DFT results

## (210) HfInLiS₄ surface (P4₁22, No. 91)
r²SCAN+rVV10 results
surface energy: 0.69 J/m2

## MgTiN2 (Fd-3m), ion: Cu, by: interstitial, directions: 1
HSE06 (on a learned potential's structures, which DFT didn't relax again where its forces were small, with any size correction from that potential's own relaxations, and in HSE06's lattice) results
migration barrier for interstitial Cu along the easiest path, by HSE06: 1.72 eV

## F₄₂Pd₇SrZn₆ (R3̄, No. 148)
r²SCAN0 results
formation energy: -2.04 eV/atom

## V₃S₄ (trivanadium tetrasulfide) (P6₃/m, No. 176)
HSE06 results
computed least direct gap: 1.15 eV

## F₉K₈Nb₂O₆Tl₃ (I4/mmm, No. 139)
DD-RSH-CAM with spin-orbit coupling results
computed excess of the least direct gap over the band gap by DD-RSH-CAM: 1.26 eV

## AgSmTe₂ (P2₁/c, No. 14)
r²SCAN+rVV10 results
volume: 28.4 Å³/atom

## Al₃P₂Sb (P4̄m2, No. 115)
r²SCAN+rVV10 results
density: 3.18 g/cm³
energy above competing phases: 63 meV/atom
cohesive energy: 4.03 eV/atom

## Ti(CO₃)₂ (titanium(IV) carbonate) (R3̄, No. 148)
r2SCAN results
density: 2.65 g/cm³
cohesive energy: 6.04 eV/atom

## (221) Nb₄PtZn₂ surface (Cmmm, No. 65)
r2SCAN results
surface energy: 2.25 J/m2

## Ni₅PdTaTe₂ (C2/m, No. 12)
r2SCAN results
net magnetic moment: 0.00 μB/atom

## Ca₁₅EuO₃₂ (C2, No. 5)
r2SCAN results
density: 3.53 g/cm³
energy above competing phases: 85 meV/atom
cohesive energy: 4.70 eV/atom

## Cs₂CuTe₄V (Fddd, No. 70)
r²SCAN+rVV10 results
net magnetic moment: 0.00 μB/atom